According to r2SCAN, averaged at 300 K, ZnZr(BO3)2 (R-3) has a ⟨mh*⟩ of 1.39 m_0.